According to PBEsol, the Mg interstitial (Mg_i) in C [Fd-3m, #227] (q = -2) (remark: from a small supercell, whose images affect the defect strongly) has a separation between magnesium and its 4th closest neighboring carbon atom of 1.91 Å, a k_stretch(Mg–C) for the 4th nearest C of 15.7 eV/Å², a separation between magnesium and its 5th closest neighboring carbon atom of 2.01 Å, a k_stretch(Mg–C) for the 5th nearest C of 9.7 eV/Å², a separation between magnesium and its 6th closest neighboring carbon atom of 2.03 Å and a k_stretch(Mg–C) for the 6th nearest C of 8.6 eV/Å².